DFT results

AgIn(Te₁₋ₓSₓ)₂ (x = 0.375) in #122, randomly substituted solid solution by r²SCAN+rVV10 -> energy of mixing 22.0 meV per atom, regular-solution interaction parameter 0.188 eV per shared site, ρ_calc 5.70 g/cm^3, relative volume of mixing ΔV_mix/V_Vegard -0.7 %
HfO₂ in #29, Sc–Ti complex (ScHf–TiHf) by HSE06 (remark: the host may rearrange around Sc_Hf–Ti_Hf(+2); the host may rearrange around Sc_Hf(+1)) -> pair binding energy for (Sc_Hf-Ti_Hf) (q = +2) from Sc_Hf (q = +1) + Ti_Hf (q = +1) (energy cost of separating the pair) 0.08 eV
Nb₃LiO₈ in #63, Ni atom occupying a Li lattice site (NiLi) by r²SCAN with HSE06 band edges (remark: further charges may be stable) -> ZPL of the conduction-band-to-defect transition (initial charge state +2) 2.89 eV, reorganization energy for electron capture by the q = +2 defect 1.45 eV, mean energy of the phonons coupled to electron capture by a center of charge +2 71 meV, configuration-coordinate crossing-point barrier for electron capture by the +2 charge state 0.36 eV, emission peak energy for radiative electron capture in charge state +2 1.44 eV, emission bandwidth at room temperature for electron capture by a center of charge +2 0.80 eV
Sc2Ni3Si in P63/mmc, (0001) surface, ending in half a plane of Sc over Si by r2SCAN -> electron work function 3.79 eV
SrCuAs in P63/mmc, Mg on Cu's site, in the growth that favours it most by r²SCAN with HSE06 band edges -> defect formation energy of the +1 charge state for E_F at the valence band edge 1.03 eV, defect formation energy of the 0 charge state for E_F at the valence band edge 1.53 eV
Mo in Im-3m, (211) surface, ending in Mo over Mo by r2SCAN -> E_surf 3.13 J/m2; vs measured: Mo (Im-3m): mean surface energy = 1.96 J/m² (solid-vapor, at the melting point)
monoclinic SiAs, vacancy on the Si sublattice (VSi), Wyckoff 4i, x = 0.37, y = 0, z = 0.59, growth conditions giving the defect its lowest formation energy by r²SCAN+rVV10 with HSE06 band edges (remark: further charges may be stable) -> formation energy for E_F in the middle of the band gap 2.11 eV
AgLaOTe in #129, vacancy on the Te sublattice (VTe), growth conditions giving the lowest defect formation energy by r²SCAN with HSE06 band edges -> defect formation energy of the +2 charge state for E_F at the valence band edge 1.05 eV, defect formation energy of the +1 charge state for E_F at the valence band edge 1.56 eV, defect formation energy of the 0 charge state for E_F at the valence band edge 1.86 eV, defect formation energy of the -1 charge state for E_F at the valence band edge 3.63 eV